PBEsol predicts that cubic Li2SiZn in F-43m, No. 216 (remark: without LO-TO splitting) has a highest zone-center phonon of 405 cm-1. PET-MAD-S 1.6 (machine-learned potential) gives rhombohedral Ag3Au2 in R-3m, No. 166 (remark: without LO-TO splitting) a highest zone-center phonon of 153 cm-1. PBEsol predicts that BaSr3S4 in P4/mmm (remark: without LO-TO splitting) has a highest zone-center phonon of 252 cm-1. PBEsol gives rhombohedral PdSr2Zn in R3m, No. 160 (remark: without LO-TO splitting) a highest zone-center phonon of 190 cm-1. r2SCAN predicts that La2RuFeSi4 in Amm2 (remark: without LO-TO splitting) has a highest zone-center phonon of 444 cm-1. PBEsol predicts that hexagonal La3NiPd2Sn3 in P-62m, No. 189 (remark: without LO-TO splitting) has a highest zone-center phonon of 187 cm-1. PBEsol predicts that monoclinic N6ScZr5 in C2/m, No. 12 (remark: without LO-TO splitting) has a highest zone-center phonon of 525 cm-1. rVV10 gives rhombohedral HfS6SnTi in R3, No. 146 (remark: without LO-TO splitting) a highest zone-center phonon of 324 cm-1. PET-OMat-S (machine-learned potential) predicts that Hf5Fe4Al in P4/mmm (remark: without LO-TO splitting) has a highest zone-center phonon of 279 cm-1. MACE-MPA-0 (machine-learned potential) gives monoclinic O8Pb2Ti3 in C2/m, No. 12 (remark: without LO-TO splitting) a highest zone-center phonon of 651 cm-1. PBEsol gives monoclinic Cd3CsLiO4 in Cm, No. 8 (remark: without LO-TO splitting) a highest zone-center phonon of 497 cm-1. PET-OMat-S (machine-learned potential) gives monoclinic Cr2Mg2O7 in C2/m, No. 12 (remark: without LO-TO splitting) a highest zone-center phonon of 786 cm-1. PBEsol gives tetragonal Mg3Ni4Ti in P4/mmm, No. 123 (remark: without LO-TO splitting) a highest zone-center phonon of 312 cm-1. PBEsol gives tetragonal MgPt2SrTi in I-4m2, No. 119 (remark: without LO-TO splitting) a highest zone-center phonon of 316 cm-1. PBEsol predicts that tetragonal Ga4PdSc5 in P4/mmm, No. 123 (remark: without LO-TO splitting) has a highest zone-center phonon of 261 cm-1. PBEsol gives orthorhombic Al2PdTi3 in Cmmm, No. 65 (remark: without LO-TO splitting) a highest zone-center phonon of 343 cm-1. rVV10 gives Sb4S2SeTe3 in Cm (remark: without LO-TO splitting) a highest zone-center phonon of 210 cm-1. PET-OMAD-S (machine-learned potential) gives rhombohedral Cu6Pt in R-3, No. 148 (remark: without LO-TO splitting) a highest zone-center phonon of 228 cm-1. rVV10 predicts that monoclinic FeNbS5 in P2_1/m, No. 11 (remark: without LO-TO splitting) has a highest zone-center phonon of 480 cm-1. PBEsol predicts that tetragonal As2LaNiRu in P4/nmm, No. 129 (remark: without LO-TO splitting) has a highest zone-center phonon of 257 cm-1. EAM (force field) predicts that ZrNi2Cu in I4/mmm (remark: without LO-TO splitting) has a highest zone-center phonon of 299 cm-1. rVV10 gives CoSb2F12 in P-1 (remark: without LO-TO splitting) a highest zone-center phonon of 648 cm-1. PET-OMat-S (machine-learned potential) predicts that trigonal Cs2FeH6Na in P-3m1, No. 164 (remark: without LO-TO splitting) has a highest zone-center phonon of 1513 cm-1. PBEsol predicts that Zr4WZn3 in P4/mmm (remark: without LO-TO splitting) has a highest zone-center phonon of 212 cm-1.